DFT results

[DFT-r2SCAN] Ca4IrZn (space group #15): unscreened Drude plasma energy = 2.68 eV, smallest principal Drude plasma energy ħω_p = 2.31 eV, ħω of the lowest plasmon = 10.14 eV, plasmonic quality factor −ε1/ε2 at 633 nm = 0.73, opaque-surface solar absorptance α_sol = 37 %, luminous transmittance T_lum for a 10 nm thin film = 43 %
[r²SCAN+U+rVV10] NiSbO2I (space group #11): conduction-band effective mass 17° off the bc-plane normal = 4.6 m₀, electron effective mass in a direction tilted 17 degrees from the c axis = 13 m₀, electron m* (∥ b) = 18 m₀
[DFT-HSE06] Rb2Pa(BO3)2 (space group #166): maximum absolute site-projected moment within Pa spheres = 0.80 Bohr magnetons
[r²SCAN+rVV10] Ba3TiP3 (space group #64): volume magnetization μ0M = 0.042 T, spin polarization at the Fermi level = 10 %